- defect complex of an oxygen vacancy and an added nitrogen atom near the a-SiO$_2$/a-InGaZnO$_4$ heterointerface (model 2), z = 1.8 Å into amorphous SiO$_2$, with z = 0 at interface 2: HSE (remark: one site in one model) spin-only total magnetic moment of the supercell, charge state +2 1 Bohr magnetons, shortest bond distance from the N atom, to a neighbouring O, charge state +2 1.336 Å, Q(N) from IAO analysis, charge state +2 -0.34 e, largest Hirshfeld-projected spin on any one atom, an N atom, charge state +2 0.59 Bohr magnetons